optB86b-vdW on r2SCAN geometries gives vacancy-assisted Sc migration in AlOs [Pm-3m, #221] (substituting for Al, as a complex with a vacant Al site) (remark: the same calculation in r2SCAN missed its lab check; an upper bound) an activation energy for diffusion with a frozen-in vacancy concentration of 3.56 eV.
RPBE//r2SCAN+rVV10 predicts that the reaction O-H* + AlCl3 → O-AlCl2* + HCl (first ligand exchange) on hydroxylated m-ZrO2(-111) surface with 2.3 nm⁻² terminal OH, 2.3 nm⁻² bridging OH and 2.3 nm⁻² H2O (computational cell spanning 1.33 nm^2) (remark: not checked against measurements; includes a rearrangement of the surface) has a pre-reaction adsorption energy (negative = energetically favorable) of -1.63 eV.
r2SCAN+rVV10//rev-vdW-DF2 gives RhCl(CO)2 adsorbed on Si-terminated MnP-structured RhSi(011) (b < a < c) precovered with 12.6 Si nm⁻² (periodic surface cell of 1.58 square nanometres) (remark: the same calculation in rev-vdW-DF2 missed its lab check on clean surfaces; the surface itself rearranges; an adsorbed state may be short-lived; it may split as it lands; the search may have missed a lower arrangement of the layer) an adsorption energy ΔE_ads (exothermic negative) of -3.55 eV and a ΔE_ads relative to the clean surface (positive = weaker adsorption) of 0.28 eV.
optB86b-vdW gives a bilayer of GaSe-type GaInTe2 (Te-In-Ga-Te from the bottom) on GaSe-type GaInTe2 (Te-Ga-In-Te from the bottom) midway between AbbA BccB and AbbA CaaC stacking (sites labeled bottom to top, uppercase for anions and lowercase for cations) (remark: not checked against measurements; sensitive to the choice of valence shells) an energy difference ΔE from the AbbA BccB stacking order of 21.63 meV per unit cell and a d_int (distance between the layers' facing atomic planes) of 3.447 Å.